initially bare W(110), after adding 14.2 O per nm², one impact of a neutral 25 eV Ar atom, incident along the normal, aimed at a point 0.1 Å from the highest W atom, on a line that passes 1.59 Å from O 1.2 Å above the top and 1.61 Å from O 1.2 Å above the top, slab at 0 K, at the moment of the greatest force on the projectile by PBEsol on r2SCAN geometries (remark: not checked against measurements; one trajectory, not a mean) => potential energy relative to the slab at rest and the projectile at infinity 18.04 eV
self-supported h-BN sheet one atomic layer thick, one impact of a neutral 25 eV Cl atom, incident along the normal, on a line that passes 0.71 Å from B at the top and 0.73 Å from N at the top, slab at 0 K, at the moment of the greatest force on the projectile by RPBE on r2SCAN geometries (remark: not checked against measurements; one trajectory, not a mean) => potential energy relative to the slab at rest and the projectile at infinity 12.23 eV
HfO2(-111) (monoclinic, fluorinated, 18.3 F/nm²), one impact of a neutral 35 eV Ar atom, θin = 0°, aimed 0.1 Å from the topmost atom, here F, along a line 0.08 Å from F 1.8 Å above the top and 0.69 Å from Hf in the top level, surface at 0 K, at peak projectile force by RPBE on r2SCAN geometries (remark: not checked against measurements; one trajectory, not a mean) => potential energy relative to the slab at rest and the projectile at infinity 16.96 eV
4H-SiC(0001), with one H on each top Si atom, one impact of a neutral 25 eV Ar atom, incident along the normal, aimed at a point 0.1 Å from the highest Si atom, on a line that passes 0.10 Å from H 1.5 Å above the top and 0.10 Å from Si at the top, slab at 0 K, at the moment of the greatest force on the projectile by PBEsol on r2SCAN geometries (remark: not checked against measurements; one trajectory, not a mean) => potential energy relative to the slab at rest and the projectile at infinity 7.68 eV
(2×1)-reconstructed silicon (100) surface with one fluorine atom bonded to each dimer atom, one impact of a neutral 25 eV F atom, incident along the surface normal, on a trajectory passing 1.31 Å from the Si atom 2.5 Å below the top and 0.63 Å from the Si atom 3.9 Å below the top, substrate at 0 K, at the moment of maximum force on the projectile by RPBE on r2SCAN geometries (remark: not checked against measurements; one trajectory, not a mean) => potential energy relative to the slab at rest and the projectile at infinity 12.39 eV
uncovered Cu(111) substrate, one impact of a neutral 35 eV Ar atom, normal incidence, aimed at a point 0.1 Å from the middle of the widest gap between the top atoms, trajectory passing 1.36 Å and 1.47 Å from two topmost Cu atoms, slab at 0 K, at peak force on the projectile by r²SCAN (remark: not checked against measurements; one trajectory, not a mean) => potential energy relative to the slab at rest and the projectile at infinity 16.64 eV
structurally rearranged amorphous Si3N4 surface bearing NH2 and NH groups, one impact of a neutral 25 eV Ne atom, incident along the normal, aimed at a point 0.1 Å from the highest Si atom, on a line that passes 0.60 Å from H 0.7 Å above the top and 0.66 Å from N at the top, slab at 0 K, at the moment of the greatest force on the projectile by PBEsol on r2SCAN geometries (remark: not checked against measurements; one trajectory, not a mean; a learned potential made the glass) => potential energy relative to the slab at rest and the projectile at infinity 8.16 eV
p(2×2) buckled-dimer model of the bare Si0.5Ge0.5(100) surface, one impact of a neutral 35 eV Ar atom, incident along the normal, aimed at a point 0.1 Å from the highest atom, which is Ge, on a line that passes 0.09 Å from Ge at the top and 1.84 Å from Ge 1.7 Å below the top, slab at 0 K, at the moment of the greatest force on the projectile by r²SCAN (remark: not checked against measurements; one trajectory, not a mean) => potential energy relative to the slab at rest and the projectile at infinity 22.23 eV
monolayer WSe2, one impact of a neutral 25 eV Ar atom, normal incidence, aimed at a point 0.1 Å from the middle of the widest gap between the top atoms, trajectory passing 1.81 Å and 1.94 Å from two topmost Se atoms, slab at 0 K, at peak force on the projectile by r2SCAN+rVV10 on r2SCAN geometries (remark: not checked against measurements; one trajectory, not a mean) => potential energy relative to the slab at rest and the projectile at infinity 11.93 eV
amorphous SiO2 with 4.1 Si-CH3 per nm², one impact of a neutral 35 eV Ar atom, normal incidence, aimed at a point 0.1 Å from the middle of the widest gap between the top atoms, trajectory passing 1.83 Å from an O atom 1.7 Å below the top and 1.53 Å from an O atom 2.5 Å below the top, slab at 0 K, at peak force on the projectile by PBEsol on r2SCAN geometries (remark: not checked against measurements; one trajectory, not a mean; a learned potential made the glass) => potential energy relative to the slab at rest and the projectile at infinity 14.81 eV
monolayer WS2, one impact of a neutral 25 eV Ar atom, 0 K slab, normal-incidence trajectory whose line lies 1.08 Å from S at the top and 1.12 Å from W 1.6 Å under the top, taken at the projectile's force maximum by r²SCAN (remark: not checked against measurements; one trajectory, not a mean) => potential energy relative to the slab at rest and the projectile at infinity 10.82 eV
adsorbate-free amorphous Al2O3, one impact of a neutral 35 eV Ar atom, normally incident, offset 0.1 Å from the centre of the widest interatomic gap at the top, straight-line path 0.60 Å from the O 1.6 Å below the top and 1.78 Å from the Al 1.7 Å below the top, Ts = 0 K, at maximum projectile force by RPBE on r2SCAN geometries (remark: not checked against measurements; one trajectory, not a mean; a learned potential made the glass) => potential energy relative to the slab at rest and the projectile at infinity 11.35 eV
uncovered Ru(0001) substrate, one impact of a neutral 15 eV Ar atom, incidence along the surface normal, lateral distance 0.77 Å to an Ru at the top and 1.30 Å to an Ru 2.0 Å below the top, slab temperature 0 K, at peak projectile force by RPBE on r2SCAN geometries (remark: not checked against measurements; one trajectory, not a mean) => potential energy relative to the slab at rest and the projectile at infinity 10.85 eV
bare TiN(100) surface, one impact of a neutral 25 eV Ar atom, 0 K slab, normal-incidence trajectory whose line lies 0.63 Å from N at the top and 1.49 Å from Ti 0.2 Å under the top, taken at the projectile's force maximum by RPBE on r2SCAN geometries (remark: not checked against measurements; one trajectory, not a mean) => potential energy relative to the slab at rest and the projectile at infinity 15.47 eV